DFT results

## Y6As3TeS2 (C2/m)
r²SCAN results
ΔHf: -1.93 eV atom⁻¹

## Na3PaNb2N6 (C2/m)
r²SCAN results
ΔHf: -1.09 eV atom⁻¹

## HgMnTc2O8 (P-3m1)
r2SCAN+U+rVV10 results
ΔHf: -1.49 eV atom⁻¹

## Li5S2Cl (P21/c)
r²SCAN results
ΔHf: -1.61 eV atom⁻¹

## Ca3ScTe4 (Cmmm)
r2SCAN+rVV10 results
ΔHf: -1.73 eV atom⁻¹

## La4BiSbN (Cmcm)
r2SCAN+rVV10 results
ΔHf: -1.27 eV atom⁻¹

## Na4CuPd3O8 (C2/m)
r²SCAN results
ΔHf: -1.09 eV atom⁻¹

## CaP3 (C2/m)
r²SCAN results
ΔHf: -0.72 eV atom⁻¹